{"compound": "GaFeMn4", "space_group": "Immm, no. 71", "method": "r2SCAN+rVV10", "V/N [Å^3/atom]": 13.1}